Calculated properties

a layer of atomic H on the Mo(111) surface, 9.7 H atoms/nm² by rev-vdW-DF2 (remark: this method missed its lab check on pure metals) → average adsorption energy per H atom with respect to ½ H<sub>2</sub>(g), negative for exothermic adsorption -0.55 eV